Simulation summary

PET-OMat-S (machine-learned potential) predicts that K2BiPb3 (R-3m) has a volume of 36.9 Å³/atom.

RPBE+D3 gives a (001)-oriented surface of CuAl4 (Immm) (14.0 Å thick layer) a density of states within about 0.2 eV of the Fermi level of 0.425 states/eV per atom.

GGA-PBEsol gives Sn on the Sb site (Sn_{Sb}) (next to 2 Al and 2 Ga) in GaAl2Sb3 (Imm2) (1 of 15 replaced) a theoretical widest gap near the Fermi level of 0.664 eV and a theoretical gap between filled and empty levels of 0.000 eV.

PBE+D3(BJ) gives a neutral vacancy on the Zn sublattice (V_{Zn}) in MgZnCl4 (P2/m) (24 atoms/cell) a mean outward shift of the defect site's first shell of neighbours of 0.055 Å and a largest shift of a host atom of 0.324 Å.

LDA predicts that an ultrathin sheet of MgSn2GeO4 (remark: doubtful) has an ionization potential of 5.54 eV.

GGA-PBEsol predicts that a neutral vacancy on the O sublattice (V_{O}) in NbO (Pm-3m) (24 atoms/cell) has a mean outward shift of the defect site's first shell of neighbours of -0.091 Å and a largest shift of a host atom of 0.091 Å.

MACE-MPA-0 (machine-learned potential) gives K2TaNbO6 (P4/mmm) an elastic constant C44 of 88.73 GPa, a Poisson's ratio (Hill average) of 0.235, a longitudinal speed of sound in a polycrystal of 7.422 km/s, a transverse speed of sound in a polycrystal of 4.365 km/s and an elastic Debye temperature of 609.2 K.

GGA-PBE predicts that Fe2CoNi (P4/mmm) has a density of states within about 0.2 eV of the Fermi level of 1.197 states/eV per atom, a spin polarisation near the Fermi level of -73.64 %, a largest spin moment on one atom of 2.821 μB, an elastic constant C11 of 182.9 GPa, an elastic constant C12 of 196.0 GPa and an elastic constant C13 of 165.3 GPa.

LDA predicts that a (110)-oriented surface of CoAgAl2 (P4/mmm) (8.0 Å thick layer) has a work function of 4.95 eV.

LAK predicts that Al on the Sn site (Al_{Sn}) in SnGe3 (P63mc) (12.5% Al-doped) has a density of states within about 0.4 eV of the Fermi level of 0.104 states/eV per atom.

PW91 predicts that a (001)-oriented surface of orthorhombic PtSi (8.9 Å thick layer) has a density of states within about 0.2 eV of the Fermi level of 0.388 states/eV per atom.

MACE-MPA-0 (machine-learned potential) gives the (101) surface of CuO (P42/mmc) (10.3 Å film) a surface energy of 0.54 J/m2.

GGA-PBE gives zincblende ZnSe (F-43m) a theoretical band gap of 1.15 eV. When it is measured, the band gap is 2.6 eV (0 K).

GGA-PBE predicts that ReCoP (Pnma) has a volume of 11.9 Å³/atom.

LDA predicts that a (110)-oriented surface of Li2ZnGe (F-43m) (4.3 Å thick layer) has a surface energy of 0.92 J/m2.

GGA-PBEsol gives a neutral S antisite on the Sn site (S_{Sn}) in Pb3SnS4 (P4/mmm) (relative to the pure elements, supercell of 32 atoms) a formation energy of 3.03 eV.